{"compound": "Pd14Co2S7", "space_group": "P-43m", "method": "r²SCAN", "remark": "the magnetic order is undecided", "magnetization M [μ_B/atom]": 0.18}
{"compound": "ordered CuI0.75Br0.25", "space_group": "Cm", "method": "r²SCAN", "V/N [Å^3/atom]": 30.8}
{"compound": "Sn2Nb2Zr3Si", "space_group": "Cmcm", "method": "r²SCAN", "V/N [Å^3/atom]": 20.3}
{"compound": "Mo2WN3", "space_group": "Cm", "method": "r²SCAN", "ρ [g cm⁻³]": 10.66, "decomposition energy (negative if stable) [meV/atom]": 44, "cohesive energy [eV per atom]": 6.09, "density of states at the Fermi level [per eV per atom]": 0.11}
{"compound": "CuRuFeMnTi2", "space_group": "P4/nmm", "method": "r²SCAN", "remark": "the magnetic order is undecided", "magnetization M [μ_B/atom]": 0.31}
{"compound": "AlFe3C", "space_group": "R-3m", "system": "double counting: fixed, bands: pbesol, kelvin: 600", "method": "PBEsol+DMFT at 600 K with a fixed double counting, paramagnetic", "DMFT gap in the paramagnetic phase [eV]": 0.0, "correlation-induced mass enhancement calculated with DMFT": 2.45, "Sommerfeld constant per formula unit calculated within DMFT [mJ/(mol K²)]": 60.0, "largest long-lived local moment along one axis in paramagnetic DMFT [μ_B]": 0.92, "largest instantaneous local magnetic moment along one axis from DMFT [μ_B]": 1.94}
{"compound": "tetragonal AgI", "system": "ISPIN = 1", "method": "r2SCAN+rVV10", "formation energy [eV per atom]": -0.27, "observed": "AgI (phase not stated): formation enthalpy = -62 kJ/mol (298 K)"}
{"compound": "Fe4AlGeO8", "space_group": "P21", "system": "(100) surface", "method": "r²SCAN", "ionization potential (IP) [eV]": 4.44}